Calculations on a Zn atom (bonded to 4 O at 1.92 to 2.10 Å) in In-Zn-O in the amorphous phase (In:Zn at. ratio 1:5) (quenched sample no. 4, free of defects) with r²SCAN with semicore states (remark: such values missed their lab check; a learned potential made the glass; the sign means little, as η is near 1) yield a ⁶⁷Zn NMR quadrupolar coupling parameter C_Q of 21.6 MHz. With HSE06 on r²SCAN geometries, we obtain for a Zn atom (bonded to 4 O; 3.20 Å from the defect) at interstitial H (charge -1; as H on metal; nearest metals Zn at 1.8 Å, Zn at 1.8 Å, Zn at 2.5 Å, Zn at 2.7 Å and In at 3.0 Å) in amorphous 1:1:2 indium-gallium-zinc oxide (remark: such values missed their lab check; a learned potential made the glass; usually not the lowest form at this charge) a ⁶⁷Zn NMR quadrupolar coupling parameter C_Q of 42.5 MHz. With LAK on r²SCAN geometries, we obtain for a Zn atom (bonded to 4 O; 3.79 Å from the defect) at interstitial H (charge -1; as H on metal; nearest metals Zn at 1.6 Å, Zn at 1.6 Å, Ga at 3.0 Å, Zn at 3.5 Å and Zn at 3.6 Å) in amorphous Ga-Zn oxide (Ga:Zn = 1:2) (remark: such values missed their lab check; a learned potential made the glass; usually not the lowest form at this charge; includes a lasting rearrangement of the glass) a ⁶⁷Zn NMR quadrupolar coupling parameter C_Q of 23.1 MHz. Calculations on a Zn atom (bonded to 4 O; 1.90 Å from the defect) at an O vacancy (charge +2; the missing O was bonded to 2 Ga and 1 Zn; nearest metals Zn at 1.9 Å, Ga at 1.9 Å, Ga at 3.0 Å, Zn at 3.3 Å and Ga at 3.5 Å) in Ga-Zn-O in the amorphous phase (Ga:Zn at. ratio 2:1) with HSE06 on r²SCAN geometries (remark: such values missed their lab check; a learned potential made the glass) yield a ⁶⁷Zn NMR quadrupolar coupling parameter C_Q of 23.4 MHz. Calculations on a Zn atom (bonded to 4 O; 2.42 Å from the defect) at an O vacancy holding two H (charge 0; as two H on metals; the missing O was bonded to 2 Ga and 1 Zn; nearest metals Ga at 1.8 Å, Ga at 2.4 Å, Zn at 2.6 Å, Ga at 3.0 Å and Ga at 3.6 Å) in amorphous 1:4:1 indium-gallium-zinc oxide with LAK on r²SCAN geometries (remark: such values missed their lab check; a learned potential made the glass; includes a lasting rearrangement of the glass) yield a ⁶⁷Zn NMR quadrupolar coupling parameter C_Q of 29.1 MHz. With HSE06 on r²SCAN geometries, we obtain for a Zn atom (neighbours O at 1.91, 1.95, 2.10, 2.11 and 2.45 Å; nearest metal Ga at 2.93 Å; 3.05 Å from the defect) at interstitial H (charge +1; as a hydroxyl; nearest metals Ga at 2.5 Å, In at 2.7 Å, In at 2.9 Å, Zn at 3.1 Å and Ga at 3.1 Å) in amorphous In-Ga-Zn oxide (In:Ga:Zn = 2:3:1) (remark: such values missed their lab check; a learned potential made the glass) a ⁶⁷Zn NMR quadrupolar coupling parameter C_Q of -25.9 MHz and an asymmetry ηQ of the quadrupole coupling tensor of 0.64. With HSE06 on r²SCAN geometries, we obtain for a Zn atom (bonded to 4 O and 1 H; to 4 O without the defect; 1.74 Å from the defect) at an O vacancy holding two H (charge +2; as one H on metal and a hydroxyl; the missing O was bonded to 3 In and 1 Zn; nearest metals Zn at 1.7 Å, In at 2.0 Å, In at 2.6 Å, In at 3.0 Å and In at 3.6 Å) in In-Zn-O in the amorphous phase (In:Zn at. ratio 1:3) (remark: such values missed their lab check; a learned potential made the glass) a ⁶⁷Zn NMR quadrupolar coupling parameter C_Q of 21.6 MHz. With HSE06 on r²SCAN geometries, we obtain for a Zn atom (bonded to 4 O and 1 H; to 4 O without the defect; 2.12 Å from the defect) at an O vacancy with one H 2.1 Å away (charge -1; as H on metal; the missing O was bonded to 3 In and 1 Zn; the metals nearest to the vacant site are Zn at 1.7 Å, In at 1.7 Å, In at 2.1 Å, In at 2.6 Å and Zn at 3.6 Å) in amorphous 2:1:2 indium-gallium-zinc oxide (remark: such values missed their lab check; a learned potential made the glass; it may ionize in a larger cell; metals trap two of the electrons, and in HSE06 such forms are almost never as stable as charge +1) a ⁶⁷Zn NMR quadrupolar coupling parameter C_Q of 19.0 MHz. With LAK on r²SCAN geometries, we obtain for a Zn atom (bonded to 4 O; 3.19 Å from the defect) at interstitial H (charge -1; as H on metal; nearest metals Ga at 1.5 Å, Zn at 2.1 Å, Ga at 2.5 Å, Ga at 2.8 Å and Ga at 2.9 Å) in amorphous Ga-Zn oxide (Ga:Zn = 5:1) (remark: such values missed their lab check; a learned potential made the glass; usually not the lowest form at this charge) a ⁶⁷Zn NMR quadrupolar coupling parameter C_Q of 10.0 MHz. With LAK on r²SCAN geometries, we obtain for a Zn atom (bonded to 4 O; 2.84 Å from the defect) at an O vacancy (charge +2; the missing O was bonded to 2 In and 2 Zn; nearest metals In at 2.3 Å, In at 2.5 Å, Zn at 2.5 Å, Zn at 2.7 Å and Zn at 2.8 Å) in amorphous In-Ga-Zn oxide (In:Ga:Zn = 5:1:3) (remark: such values missed their lab check; a learned potential made the glass; includes a lasting rearrangement of the glass) a ⁶⁷Zn NMR quadrupolar coupling parameter C_Q of 18.3 MHz. With r²SCAN, we obtain for a Zn atom (bonded to 3 O; to 4 O without the defect; 3.10 Å from the defect) at an O vacancy holding one H (charge -1; as H on metal; the missing O was bonded to 3 In; nearest metals In at 2.1 Å, In at 2.2 Å, In at 2.3 Å, Zn at 3.1 Å and Zn at 3.2 Å) in amorphous In-Zn oxide (In:Zn = 1:1) (remark: such values missed their lab check; a learned potential made the glass; it may ionize in a larger cell; metals trap two of the electrons, and in HSE06 such forms are almost never as stable as charge +1) a ⁶⁷Zn NMR quadrupolar coupling parameter C_Q of 12.4 MHz and an asymmetry ηQ of the quadrupole coupling tensor of 0.12. Calculations on a Zn atom (bonded to 4 O; to 5 O without the defect; 3.78 Å from the defect) at interstitial H (charge +1; as a hydroxyl; nearest metals Zn at 2.4 Å, Zn at 2.6 Å, In at 2.7 Å, In at 2.9 Å and In at 2.9 Å) in In-Zn-O in the amorphous phase (In:Zn at. ratio 2:1) with r²SCAN (remark: such values missed their lab check; a learned potential made the glass) yield a ⁶⁷Zn NMR quadrupolar coupling parameter C_Q of -20.9 MHz and an asymmetry ηQ of the quadrupole coupling tensor of 0.46. With LAK on r²SCAN geometries, we obtain for a Zn atom (bonded to 4 O at 1.91 to 2.04 Å) in amorphous 2:1:3 indium-gallium-zinc oxide (quenched sample no. 5, free of defects) (remark: such values missed their lab check; a learned potential made the glass) a ⁶⁷Zn NMR quadrupolar coupling parameter C_Q of -19.8 MHz. With r²SCAN, we obtain for a Zn atom (bonded to 5 O; to 3 O without the defect; 2.44 Å from the defect) at interstitial H (charge -1; as a hydroxyl; nearest metals Zn at 2.4 Å, Zn at 2.7 Å, In at 2.7 Å, In at 2.9 Å and In at 2.9 Å) in amorphous In-Ga-Zn oxide (In:Ga:Zn = 3:1:1) (remark: such values missed their lab check; a learned potential made the glass; metals trap two of the electrons, and in HSE06 such forms are almost never as stable as charge +1; includes a lasting rearrangement of the glass) a ⁶⁷Zn NMR quadrupolar coupling parameter C_Q of -17.6 MHz and an asymmetry ηQ of the quadrupole coupling tensor of 0.70. With LAK on r²SCAN geometries, we obtain for a Zn atom (bonded to 4 O at 1.91 to 2.01 Å) in Ga-Zn-O in the amorphous phase (Ga:Zn at. ratio 1:5) (quenched sample no. 6, free of defects) (remark: such values missed their lab check; a learned potential made the glass) a ⁶⁷Zn NMR quadrupolar coupling parameter C_Q of 10.9 MHz. With r²SCAN with semicore states, we obtain for a Zn atom (bonded to 4 O at 1.91 to 2.01 Å) in amorphous In-Ga-Zn oxide (In:Ga:Zn = 1:3:6) (defect-free, quenched sample 7) (remark: such values missed their lab check; a learned potential made the glass) a ⁶⁷Zn NMR quadrupolar coupling parameter C_Q of -16.7 MHz.